First-principles data

Compound  Case  Theory  Remark  Energy of mixing from Sn2NBr and Ge2NBr as such sheets [meV/atom]
Br2Ge3N2Sn  two-dimensional crystal  SevenNet-0 (machine-learned potential)  doubtful: it relaxed to a cell whose proportions differ from the given one's by over 8%  19.45